First-principles data

Formula & Space group & Theory & Formation enthalpy [eV atom⁻¹] \\
\hline
CrV$_2$S$_6$ & P2/c & r²SCAN+rVV10 & -0.94 \\